compound & case & theory & remark & Ti 2p3/2 CLS relative to the substrate component [eV] & initial-state contribution to the Ti 2p3/2 core-level shift relative to the substrate peak [eV] & final-state (screening) contribution to the Ti 2p3/2 binding energy shift from the substrate line [eV] \\
\hline
TiN(111), with a full layer of O in the places of the next N, and H on one O in three & surface Ti atom (bonded to 3 O, and to F of the adsorbate; 0.6 Å above the adsorbate-free surface's top heavy atom) beside adsorbed atomic F, coverage 1.08 per nm² & r²SCAN ΔSCF on r²SCAN+rVV10 geometries & its lab check passed, but had no case like this; an idealized termination; a bond of the surface opens & 1.26 & 1.60 & -0.34 \\
bare (001) surface of C54-TiSi2 & surface Ti atom (bonded to 7 Si, and to Cl of the adsorbate; 0.1 Å above the adsorbate-free surface's top heavy atom) beside reacted AlCl3 (inserted into a surface bond), surface coverage 0.64 nm⁻² & r²SCAN ΔSCF on r²SCAN+rVV10 geometries & its lab check passed, but had no case like this; the thin slab distorts; the surface is metastable, as it has a lower form; other products may be lower & 0.67 & 1.03 & -0.36 \\